Calculated properties

According to r²SCAN, SrIn2SnO6 (space group R-3) has a mean electron effective mass of 0.34 m_e.